Simulation summary

ScIrAu2 (P4/mmm), neutral H interstitial, 32-atom cell, from the pure elements by vdW-DF3-opt2 (remark: doubtful: it includes the strain energy of another functional's geometry) -> formation energy 0.8 eV
O₄V₂Zn (R3m), neutral antisite vanadium on the Zn sublattice (6-fold site), 28-atom cell, from the pure elements by DFT-PBEsol (remark: doubtful: the cell isn't fully relaxed) -> formation energy -1.1 eV